Relaxed structures from a DFT study of Ni on Ga's site at the Ga core of the perfect 60° dislocation in GaAs (F-43m)

They can include metastable forms and reference structures, such as a clean host or a free molecule. Learned potentials proposed many of the starting structures, and made any amorphous part.

The defect in the dipole's cell (As288Ga287Ni, charge -2, net moment 1 μB), relaxed in r2SCAN:
576
Lattice="18.9511 -19.7375 -0.8986 22.6495 19.7375 0.508 0 0 16.0337" pbc="T T T"
As 24.874 -0.413 -0.204
Ga 27.137 0.481 -0.157
As 23.027 -3.7 0.014
Ga 18.338 -2.881 -0.001
Ga 25.337 -2.85 0.026
Ga 23.185 -6.162 0.143
As 16.101 -3.756 0.087
As 20.642 -16.858 0.209
Ga 23.02 -16.023 0.207
As 23.187 -13.556 0.237
As 25.607 -10.269 0.232
Ga 20.924 -9.45 0.224
As 20.877 -6.989 0.164
As 27.96 -6.91 0.208
Ga 16.264 -6.198 0.225
As 30.334 -3.43 0.197
Ga 16.095 -16.049 0.276
As 16.264 -13.59 0.331
Ga 25.551 -12.759 0.252
Ga 18.567 -12.746 0.269
As 18.62 -10.288 0.269
Ga 27.953 -9.425 0.271
Ga 30.301 -5.97 0.273
Ga 14.058 -9.491 0.389
As 14.009 -7.066 0.392
Ga 11.646 -3.019 0.418
As 11.14 -0.643 0.387
As 11.777 -10.307 0.515
Ga 32.859 -2.708 0.495
Ga 9.474 -6.371 0.623
As 40.443 -0.441 0.648
As 7.161 -7.05 0.727
As 9.472 -3.987 0.746
Ga 35.811 0.435 0.729
As 33.367 -0.285 0.814
Ga 5.169 -2.856 0.877
As 36.432 2.856 0.854
Ga 1.203 0.441 1.039
Ga 32.09 3.906 1.035
Ga 34.421 7.017 0.97
As 5.706 -0.438 1.073
Ga 8.132 0.331 1.069
As 8.82 2.745 1.14
As 32.115 6.313 1.07
As 29.929 2.9 1.181
Ga 27.558 7.089 1.241
Ga 29.812 10.278 1.167
Ga 11.357 3.455 1.267
As 11.314 6.007 1.251
Ga 13.652 6.929 1.328
As 13.657 9.45 1.277
As 27.516 9.508 1.258
Ga 16.005 10.272 1.347
As 16.068 12.756 1.35
Ga 25.331 13.589 1.342
Ga 25.466 3.726 1.435
As 18.407 6.151 1.41
As 25.315 6.18 1.357
Ga 20.717 6.978 1.407
As 20.671 9.442 1.378
Ga 22.977 10.279 1.353
As 23.028 12.738 1.381
Ga 18.428 13.555 1.393
As 18.628 16.017 1.449
As 25.502 16.043 1.42
As 14.447 -0.543 1.547
As 16.254 2.835 1.465
As 23.217 2.86 1.512
Ga 18.56 3.684 1.495
Ga 20.999 16.86 1.461
As 21.365 -0.439 1.749
Ga 16.679 0.385 1.671
Ga 23.626 0.416 1.736
As 28.51 -0.239 1.831
As 19.522 -3.716 2.025
Ga 21.8 -2.879 1.986
As 26.633 -3.62 2.064
Ga 14.934 -2.93 2.074
Ga 28.976 -2.664 2.127
Ga 19.528 -16.024 2.222
Ga 22.035 -12.73 2.242
As 22.094 -10.264 2.23
Ga 24.424 -9.44 2.225
As 17.419 -7.016 2.229
As 24.398 -6.964 2.162
Ga 19.698 -6.171 2.16
Ga 26.725 -6.099 2.186
As 17.197 -16.884 2.26
As 19.706 -13.564 2.264
Ga 15.164 -12.74 2.35
As 29.119 -10.309 2.294
Ga 17.476 -9.463 2.278
As 31.479 -6.876 2.308
As 15.194 -10.302 2.378
Ga 12.869 -6.268 2.414
Ga 33.861 -6.117 2.447
As 12.751 -3.853 2.401
Ga 10.633 -9.528 2.54
As 34.029 -3.643 2.483
As 10.613 -7.127 2.599
Ga 36.459 -2.865 2.559
As 37.012 -0.441 2.649
Ga 39.37 0.416 2.654
Ga 6.074 -6.209 2.756
Ga 8.46 -3.095 2.793
Ni 30.078 1.166 2.788
As 6.158 -3.776 2.856
Ga 32.353 0.681 2.936
Ga 35.419 3.766 2.881
As 2.268 -0.412 3.046
As 33.141 3.042 3.009
As 35.527 6.196 2.952
As 9.048 -0.727 3.096
Ga 4.646 0.438 3.077
As 5.201 2.866 3.108
Ga 7.65 3.624 3.139
Ga 28.8 3.894 3.119
Ga 30.979 7.103 3.086
As 30.961 9.51 3.146
As 7.758 6.117 3.163
As 28.701 6.309 3.212
Ga 10.138 6.9 3.235
As 12.668 2.707 3.31
Ga 12.489 10.335 3.259
Ga 26.394 10.306 3.284
As 26.424 12.744 3.331
Ga 13.147 0.235 3.429
As 26.622 2.897 3.428
Ga 14.991 3.638 3.426
As 14.879 6.124 3.357
As 21.886 6.157 3.416
Ga 17.21 6.966 3.401
Ga 24.169 7.001 3.363
As 17.181 9.443 3.363
As 24.113 9.454 3.35
Ga 19.512 10.263 3.382
As 19.573 12.729 3.398
Ga 21.901 13.564 3.396
Ga 24.43 16.891 3.44
As 19.769 2.857 3.526
Ga 22.048 3.697 3.499
As 22.097 16.023 3.46
As 17.903 -0.444 3.723
Ga 20.168 0.409 3.716
Ga 27.084 0.443 3.693
As 24.827 -0.42 3.771
As 23.022 -3.704 4.019
Ga 18.34 -2.879 4.008
Ga 25.328 -2.851 4.015
Ga 23.182 -6.164 4.148
As 16.103 -3.754 4.096
As 20.64 -16.859 4.22
Ga 23.019 -16.023 4.216
As 23.188 -13.555 4.245
As 25.61 -10.266 4.239
Ga 20.924 -9.45 4.231
As 20.875 -6.99 4.172
As 27.968 -6.9 4.212
Ga 16.267 -6.195 4.233
As 30.371 -3.401 4.19
Ga 16.111 -16.041 4.279
As 16.272 -13.585 4.337
Ga 25.552 -12.757 4.26
Ga 18.572 -12.743 4.276
As 18.621 -10.286 4.276
Ga 27.956 -9.418 4.277
Ga 30.312 -5.946 4.278
Ga 14.064 -9.483 4.397
As 14.012 -7.059 4.4
Ga 11.645 -3.019 4.426
As 11.139 -0.644 4.396
As 11.782 -10.29 4.522
Ga 32.941 -2.715 4.491
Ga 9.473 -6.373 4.631
As 7.161 -7.053 4.736
As 40.423 -0.433 4.67
As 33.671 -0.341 4.71
Ga 36.002 0.419 4.679
As 9.471 -3.989 4.755
As 36.464 2.859 4.849
Ga 5.169 -2.856 4.886
Ga 32.107 3.979 5.014
Ga 34.43 7.04 4.972
As 5.708 -0.439 5.083
Ga 8.133 0.331 5.079
Ga 1.191 0.441 5.057
As 8.82 2.746 5.148
As 29.869 3.138 5.144
As 32.119 6.368 5.074
Ga 30.431 0.736 5.18
Ga 27.57 7.06 5.245
Ga 29.812 10.273 5.173
Ga 11.357 3.455 5.276
As 11.315 6.007 5.26
Ga 13.653 6.93 5.337
As 13.658 9.45 5.284
As 27.521 9.487 5.269
Ga 25.465 3.732 5.404
As 18.408 6.151 5.419
As 25.316 6.182 5.364
Ga 20.717 6.978 5.415
As 20.671 9.441 5.387
Ga 16.005 10.276 5.358
Ga 22.977 10.278 5.362
As 23.028 12.737 5.391
As 16.065 12.761 5.362
Ga 18.424 13.559 5.406
Ga 25.331 13.59 5.351
As 25.502 16.043 5.43
As 16.254 2.835 5.475
As 23.22 2.861 5.518
Ga 18.56 3.684 5.504
As 18.622 16.022 5.466
Ga 20.993 16.866 5.474
As 14.447 -0.543 5.556
Ga 16.678 0.385 5.679
Ga 23.641 0.419 5.741
As 21.375 -0.436 5.762
As 28.312 -0.317 5.759
As 19.524 -3.715 6.034
Ga 21.802 -2.878 5.993
As 26.613 -3.644 6.063
Ga 14.934 -2.93 6.082
Ga 28.949 -2.705 6.094
Ga 19.529 -16.024 6.234
As 22.092 -10.266 6.238
Ga 24.422 -9.445 6.233
As 17.42 -7.016 6.237
As 24.392 -6.972 6.168
Ga 19.698 -6.17 6.168
Ga 26.719 -6.117 6.19
As 17.197 -16.884 6.27
As 19.706 -13.564 6.273
Ga 22.034 -12.732 6.251
As 29.119 -10.309 6.301
Ga 17.477 -9.464 6.286
As 31.479 -6.876 6.313
Ga 15.164 -12.742 6.354
As 15.194 -10.303 6.384
Ga 12.868 -6.267 6.422
As 12.751 -3.853 6.41
Ga 10.633 -9.527 6.55
Ga 33.859 -6.115 6.465
As 34.024 -3.64 6.52
As 10.612 -7.126 6.609
Ga 36.453 -2.861 6.58
Ga 32.434 0.663 6.609
As 36.996 -0.435 6.708
Ga 39.36 0.416 6.699
Ga 6.074 -6.21 6.764
Ga 8.46 -3.096 6.802
As 6.158 -3.777 6.865
Ga 35.411 3.759 6.862
As 35.526 6.191 6.949
As 33.13 3.024 6.964
As 9.048 -0.727 7.106
As 2.268 -0.413 7.056
Ga 4.646 0.437 7.086
As 5.201 2.866 7.117
Ga 7.65 3.624 7.147
Ga 30.984 7.108 7.102
Ga 28.763 3.871 7.176
As 7.758 6.117 7.171
As 28.711 6.292 7.239
Ga 10.138 6.9 7.242
As 30.959 9.513 7.16
As 12.668 2.707 7.319
Ga 12.489 10.335 7.266
Ga 26.397 10.302 7.288
As 26.425 12.741 7.338
Ga 13.147 0.235 7.438
As 26.589 2.911 7.435
Ga 14.991 3.638 7.435
As 14.88 6.124 7.365
As 21.886 6.157 7.425
Ga 17.211 6.966 7.409
Ga 24.169 6.999 7.371
As 17.181 9.443 7.372
As 24.115 9.452 7.359
Ga 19.512 10.262 7.391
As 19.573 12.728 7.407
Ga 21.902 13.564 7.404
As 19.772 2.857 7.534
Ga 22.051 3.698 7.505
As 22.097 16.023 7.468
Ga 24.431 16.89 7.45
As 17.904 -0.445 7.732
Ga 20.168 0.409 7.724
Ga 27.101 0.501 7.701
As 24.859 -0.42 7.787
As 23.024 -3.702 8.028
Ga 18.34 -2.88 8.016
Ga 25.333 -2.857 8.022
As 16.102 -3.755 8.104
As 20.642 -16.858 8.23
Ga 23.02 -16.023 8.226
As 25.607 -10.269 8.247
Ga 20.924 -9.451 8.239
As 20.876 -6.99 8.18
As 27.961 -6.911 8.219
Ga 16.266 -6.197 8.241
Ga 23.184 -6.165 8.156
As 30.334 -3.421 8.186
Ga 16.099 -16.044 8.282
As 16.266 -13.587 8.344
As 23.187 -13.556 8.254
Ga 25.551 -12.76 8.269
Ga 18.568 -12.745 8.283
As 18.62 -10.287 8.285
Ga 27.954 -9.426 8.286
Ga 30.303 -5.967 8.283
Ga 14.063 -9.487 8.404
As 14.011 -7.062 8.408
Ga 11.646 -3.019 8.435
As 11.139 -0.643 8.405
As 11.781 -10.298 8.529
Ga 32.867 -2.71 8.5
Ga 9.473 -6.372 8.641
As 7.161 -7.052 8.746
As 40.437 -0.439 8.69
As 33.413 -0.275 8.667
Ga 35.847 0.441 8.681
As 9.472 -3.988 8.763
As 36.437 2.862 8.848
Ga 5.168 -2.857 8.895
Ga 32.138 3.941 9.002
Ga 34.435 7.029 8.974
As 5.705 -0.439 9.094
Ga 8.131 0.331 9.087
Ga 1.199 0.442 9.071
As 32.126 6.338 9.076
As 8.819 2.745 9.157
As 29.891 3.12 9.181
Ga 29.813 10.276 9.186
Ga 11.357 3.455 9.284
As 11.314 6.007 9.268
Ga 13.652 6.929 9.345
Ga 27.566 7.07 9.256
As 13.657 9.45 9.292
As 27.521 9.494 9.278
Ga 25.456 3.732 9.437
As 18.409 6.15 9.428
As 25.316 6.182 9.375
Ga 20.718 6.978 9.425
As 20.672 9.441 9.396
Ga 16.005 10.273 9.368
Ga 22.978 10.277 9.371
As 23.028 12.736 9.4
As 16.067 12.757 9.372
Ga 18.427 13.557 9.416
Ga 25.332 13.586 9.36
As 25.502 16.041 9.439
As 16.256 2.835 9.483
As 23.215 2.857 9.529
Ga 18.563 3.684 9.514
As 18.625 16.019 9.477
Ga 20.996 16.861 9.485
As 14.449 -0.543 9.565
Ga 16.681 0.385 9.689
Ga 23.641 0.416 9.746
As 21.376 -0.439 9.769
As 28.273 -0.356 9.797
As 19.524 -3.715 10.043
Ga 21.803 -2.88 10.003
As 26.612 -3.649 10.077
Ga 14.934 -2.93 10.091
Ga 28.963 -2.758 10.13
Ga 30.259 0.915 10.088
Ga 19.522 -16.025 10.239
As 22.091 -10.267 10.246
Ga 24.422 -9.447 10.241
As 17.421 -7.015 10.246
As 24.391 -6.972 10.177
Ga 19.699 -6.17 10.176
Ga 26.72 -6.125 10.2
As 17.186 -16.886 10.273
As 19.702 -13.565 10.28
Ga 22.032 -12.733 10.258
As 29.118 -10.311 10.31
Ga 17.478 -9.462 10.294
As 31.476 -6.878 10.32
Ga 15.169 -12.737 10.364
As 15.195 -10.3 10.394
Ga 12.869 -6.269 10.431
As 12.752 -3.854 10.418
Ga 33.855 -6.11 10.466
As 34.012 -3.627 10.508
Ga 10.636 -9.529 10.558
As 10.613 -7.128 10.617
Ga 36.444 -2.858 10.581
As 36.936 -0.424 10.68
Ga 39.324 0.417 10.685
Ga 6.074 -6.211 10.775
Ga 8.461 -3.096 10.81
Ga 32.559 0.718 10.787
As 6.159 -3.778 10.873
Ga 35.446 3.776 10.879
As 33.157 3.078 10.997
As 35.531 6.203 10.962
As 9.049 -0.728 11.113
As 2.267 -0.413 11.071
Ga 4.645 0.438 11.098
As 5.2 2.866 11.127
Ga 30.996 7.098 11.108
Ga 7.649 3.623 11.156
Ga 28.768 3.906 11.208
As 7.758 6.116 11.18
As 30.964 9.505 11.165
As 12.668 2.707 11.326
As 28.711 6.315 11.251
Ga 10.138 6.898 11.251
Ga 12.489 10.331 11.274
Ga 26.398 10.299 11.302
As 26.426 12.738 11.348
Ga 13.147 0.235 11.446
Ga 14.991 3.637 11.443
As 14.879 6.124 11.373
As 21.888 6.154 11.435
Ga 17.21 6.965 11.418
Ga 24.171 6.997 11.385
As 17.181 9.442 11.381
As 24.115 9.45 11.368
Ga 19.512 10.263 11.4
As 19.573 12.728 11.418
Ga 21.902 13.564 11.414
As 19.773 2.856 11.545
As 26.602 2.91 11.454
Ga 22.053 3.695 11.522
As 22.096 16.023 11.481
Ga 24.429 16.891 11.459
As 17.909 -0.444 11.741
Ga 20.176 0.408 11.737
As 24.832 -0.43 11.805
Ga 27.06 0.492 11.763
As 23.022 -3.705 12.038
Ga 18.341 -2.88 12.026
Ga 25.333 -2.865 12.042
As 16.103 -3.754 12.113
As 20.632 -16.86 12.237
Ga 23.014 -16.025 12.233
Ga 20.924 -9.451 12.249
As 20.875 -6.99 12.189
As 27.96 -6.913 12.231
Ga 23.183 -6.167 12.167
As 30.342 -3.429 12.213
Ga 16.107 -16.044 12.295
As 23.184 -13.557 12.263
Ga 25.549 -12.761 12.278
Ga 18.569 -12.744 12.293
As 18.62 -10.287 12.294
As 25.606 -10.27 12.256
Ga 27.954 -9.429 12.296
Ga 16.267 -6.196 12.25
Ga 30.305 -5.978 12.297
As 16.267 -13.587 12.355
Ga 14.063 -9.486 12.414
As 14.011 -7.062 12.417
Ga 11.646 -3.021 12.443
As 11.14 -0.645 12.412
As 11.781 -10.296 12.54
Ga 32.886 -2.735 12.515
Ga 9.473 -6.375 12.649
As 40.395 -0.43 12.692
Ga 35.897 0.433 12.716
As 7.162 -7.057 12.753
As 9.471 -3.99 12.772
As 33.496 -0.318 12.758
Ga 5.171 -2.856 12.902
As 36.45 2.861 12.866
Ga 32.127 3.95 13.045
Ga 34.434 7.031 12.991
As 5.713 -0.439 13.099
Ga 8.136 0.332 13.095
Ga 1.175 0.442 13.075
As 32.124 6.346 13.094
As 8.821 2.746 13.165
As 29.88 3.136 13.214
Ga 29.815 10.269 13.194
Ga 11.358 3.455 13.292
As 11.315 6.007 13.276
Ga 27.57 7.06 13.285
As 13.657 9.45 13.3
As 27.523 9.486 13.291
As 18.408 6.149 13.435
As 25.318 6.178 13.387
Ga 13.653 6.929 13.353
Ga 20.716 6.977 13.432
As 20.671 9.439 13.403
Ga 16.003 10.278 13.374
Ga 22.977 10.276 13.379
As 23.03 12.734 13.406
As 16.062 12.766 13.378
Ga 18.423 13.563 13.422
Ga 25.332 13.59 13.365
As 25.505 16.042 13.444
As 16.254 2.834 13.491
As 23.225 2.857 13.542
Ga 18.56 3.682 13.522
Ga 25.471 3.728 13.47
As 18.614 16.028 13.483
Ga 20.986 16.867 13.491
As 14.447 -0.544 13.571
Ga 16.678 0.385 13.695
As 21.385 -0.436 13.785
As 28.269 -0.348 13.833
Ga 23.654 0.418 13.784
Ga 21.804 -2.878 14.015
As 19.526 -3.714 14.052
As 26.613 -3.646 14.093
Ga 14.933 -2.931 14.099
Ga 30.259 0.921 14.106
As 24.391 -6.971 14.187
Ga 19.699 -6.169 14.186
Ga 26.72 -6.122 14.212
Ga 28.963 -2.749 14.151
As 17.183 -16.886 14.29
Ga 19.52 -16.026 14.251
As 19.702 -13.566 14.29
Ga 22.032 -12.733 14.268
As 22.091 -10.267 14.255
As 29.118 -10.311 14.32
Ga 17.478 -9.462 14.304
Ga 24.422 -9.446 14.251
As 17.421 -7.015 14.255
As 31.476 -6.881 14.335
Ga 15.168 -12.738 14.375
As 15.195 -10.3 14.403
Ga 12.868 -6.269 14.44
As 12.751 -3.854 14.426
Ga 33.854 -6.111 14.48
As 34.008 -3.63 14.537
Ga 10.635 -9.53 14.569
As 10.613 -7.129 14.626
Ga 36.439 -2.856 14.596
As 36.92 -0.422 14.739
Ga 39.314 0.418 14.714
Ga 6.074 -6.209 14.78
Ga 8.462 -3.095 14.818
Ga 32.547 0.717 14.818
As 6.159 -3.776 14.881
Ga 35.446 3.774 14.895
As 33.163 3.072 15.018
As 35.531 6.201 14.974
As 9.05 -0.727 15.122
As 2.272 -0.414 15.063
Ga 4.648 0.438 15.098
As 5.201 2.866 15.132
Ga 30.991 7.098 15.13
Ga 7.65 3.624 15.163
As 7.758 6.116 15.188
As 30.963 9.505 15.177
As 12.668 2.707 15.335
Ga 28.802 3.873 15.313
As 28.716 6.293 15.273
Ga 10.138 6.898 15.26
Ga 12.489 10.33 15.284
Ga 26.392 10.31 15.304
As 14.879 6.124 15.382
As 21.885 6.156 15.441
Ga 17.21 6.965 15.425
Ga 24.167 6.999 15.394
As 17.181 9.442 15.386
As 24.113 9.452 15.375
Ga 19.512 10.262 15.406
As 19.574 12.727 15.42
As 26.424 12.746 15.353
Ga 21.903 13.563 15.418
Ga 13.148 0.235 15.454
As 26.617 2.896 15.476
Ga 14.99 3.638 15.451
Ga 22.05 3.697 15.528
As 22.099 16.022 15.479
Ga 24.432 16.889 15.463
As 19.77 2.856 15.55
As 17.9 -0.446 15.746
Ga 20.163 0.408 15.741
